Compound, Method, Remark, Result
the gas-phase oxidative addition Ru(C6H6) + SiH4 → RuH(C6H6)(SiH3), PW6B95-D3(BJ)//ωB97X-D3(BJ) (ωB97X-V for some structures), the same calculation in ωB97M-V missed its lab check on transition metals' reaction enthalpies, enthalpy of reaction at 298 K -164.6 kJ mol⁻¹
"SnCl4 + SiF2 → Sn(SiClF2)Cl3 (insertion, gas phase)", r2SCAN-D4//ωB97X-D3(BJ), -, enthalpy of reaction at 298 K -192.8 kJ mol⁻¹
the gas-phase reaction SnH3(SMe) → SnH2 + MeSH, PBE0-D3(BJ), not checked against measurements, "reaction enthalpy at 298 K 133.6 kJ mol⁻¹; ΔrS(298 K, 1 bar) 146 J/(mol K)"
the gas-phase reaction cyclo[C(CH(CH3)2)CH2CH2CH(CH3)CH2CH] → cyclo[C(CH(CH3)2)CHCH2CH(CH3)CHCH] + H2, CCSD(T)//PBE0-D3(BJ), not checked against measurements, reaction enthalpy at 298 K 114.1 kJ mol⁻¹